Q: What does r2SCAN meta-GGA give for an O atom (bonded to 1 In and 2 Ga; 3.74 Å from the defect) at an O vacancy (charge +2; the missing O was bonded to 4 In; nearest metals In at 2.1 Å, In at 2.2 Å, In at 2.5 Å, In at 2.7 Å and Ga at 3.7 Å) in amorphous ternary oxide containing indium and gallium in a mole ratio of 1 to 1 (remark: not checked against measurements; a learned potential made the glass; without the cell's charged background, about 0.2 eV higher per unit of positive charge; with the core hole its sign may differ)?
A: The initial-state O 1s binding-energy shift (relative to its element's mean in the defect-free film) is -0.33 eV and the initial-state O 1s binding-energy shift (relative to the same atom without the defect) is -0.58 eV.

Task: estimate the r2SCAN meta-GGA result for an O atom (bonded to 2 In and 1 Zn; 3.32 Å from the defect) at interstitial H (charge +1; as a hydroxyl; nearest metals Zn at 2.3 Å, In at 2.5 Å, Zn at 2.8 Å, In at 2.9 Å and Zn at 3.1 Å) in a-InGaZnO₄ (cooling rate 270 K/ps) (remark: not checked against measurements; a learned potential made the glass; without the cell's charged background, about 0.2 eV higher per unit of positive charge; with the core hole its sign may differ).
Answer: initial-state O 1s binding-energy shift (relative to its element's mean in the defect-free film) -0.03 eV and initial-state O 1s binding-energy shift (relative to the same atom without the defect) 0.10 eV

Q: What does r2SCAN meta-GGA give for an O atom (bonded to 2 In and 1 Ga; 2.03 Å from the defect) at interstitial H (charge +1; as a hydroxyl; nearest metals In at 2.6 Å, In at 2.7 Å, In at 2.8 Å, Ga at 2.9 Å and In at 3.5 Å) in amorphous ternary oxide containing indium and gallium in a mole ratio of 3 to 1 (remark: not checked against measurements; a learned potential made the glass; without the cell's charged background, about 0.2 eV higher per unit of positive charge; with the core hole its sign may differ)?
A: The initial-state O 1s binding-energy shift (relative to its element's mean in the defect-free film) is 0.19 eV and the initial-state O 1s binding-energy shift (relative to the same atom without the defect) is 0.24 eV.

Q: What does r2SCAN meta-GGA give for an O atom (of a hydroxyl; neighbours Ga at 1.90 Å (which has 4 O), Ga at 2.15 Å (5 O); H at 0.970 Å; 0.97 Å from the defect) at interstitial H (charge +1; as a hydroxyl; nearest metals Ga at 2.4 Å, Ga at 2.6 Å, Ga at 2.6 Å, Ga at 3.1 Å and Ga at 3.4 Å) in amorphous Ga₂O₃ (a-Ga₂O₃) (remark: not checked against measurements; a learned potential made the glass; includes a lasting rearrangement of the glass; without the cell's charged background, about 0.2 eV higher per unit of positive charge; with the core hole its sign may differ)?
A: The initial-state O 1s binding-energy shift (relative to its element's mean in the defect-free film) is 1.19 eV and the initial-state O 1s binding-energy shift (relative to the same atom without the defect) is 1.48 eV.

Q: What does r2SCAN meta-GGA give for an O atom (bonded to 2 In, 1 Ga and 1 Zn; 3.01 Å from the defect) at interstitial H (charge -1; as H on metal; nearest metals In at 1.9 Å, In at 2.0 Å, Ga at 2.8 Å, Ga at 3.0 Å and In at 3.3 Å) in amorphous In-Ga-Zn-O (In:Ga:Zn = 2:2:1) (remark: not checked against measurements; a learned potential made the glass; usually not the lowest form at this charge; without the cell's charged background, about 0.2 eV higher per unit of positive charge; with the core hole its sign may differ)?
A: The initial-state O 1s binding-energy shift (relative to its element's mean in the defect-free film) is -0.31 eV and the initial-state O 1s binding-energy shift (relative to the same atom without the defect) is 0.07 eV.

Task: estimate the r2SCAN meta-GGA result for an O atom (bonded to 4 In; 2.95 Å from the defect) at interstitial H (charge -1; as H on metal; nearest metals In at 2.0 Å, In at 2.0 Å, In at 2.6 Å, In at 2.8 Å and In at 3.4 Å) in amorphous In₂O₃ (a-In₂O₃) (remark: not checked against measurements; a learned potential made the glass; usually not the lowest form at this charge; without the cell's charged background, about 0.2 eV higher per unit of positive charge; with the core hole its sign may differ).
Answer: initial-state O 1s binding-energy shift (relative to its element's mean in the defect-free film) 0.60 eV and initial-state O 1s binding-energy shift (relative to the same atom without the defect) 0.03 eV

Task: estimate the r2SCAN meta-GGA result for an O atom (neighbours Zn at 2.03 Å (which has 4 O), In at 2.15 Å (5 O), In at 2.28 Å (5 O), In at 2.32 Å (5 O); 2.6 Å from the defect) at an O vacancy (charge +2; the missing O was bonded to 4 In and 1 Zn; nearest metals Zn at 2.2 Å, In at 2.5 Å, In at 2.6 Å, In at 2.7 Å and In at 2.8 Å) in amorphous ternary oxide containing indium and zinc in a mole ratio of 5 to 1 (remark: not checked against measurements; a learned potential made the glass; without the cell's charged background, about 0.2 eV higher per unit of positive charge; with the core hole its sign may differ).
Answer: initial-state O 1s binding-energy shift (relative to its element's mean in the defect-free film) 0.49 eV and initial-state O 1s binding-energy shift (relative to the same atom without the defect) 0.59 eV

Q: What does r2SCAN meta-GGA give for an O atom (bonded to 2 Ga and 1 Zn; 3.11 Å from the defect) at interstitial H (charge -1; as H on metal; nearest metals Zn at 1.6 Å, Zn at 1.8 Å, In at 2.9 Å, Zn at 3.0 Å and In at 3.3 Å) in amorphous In-Ga-Zn-O (In:Ga:Zn = 1:1:4) (remark: not checked against measurements; a learned potential made the glass; usually not the lowest form at this charge; without the cell's charged background, about 0.2 eV higher per unit of positive charge; with the core hole its sign may differ)?
A: The initial-state O 1s binding-energy shift (relative to its element's mean in the defect-free film) is 0.24 eV and the initial-state O 1s binding-energy shift (relative to the same atom without the defect) is 0.14 eV.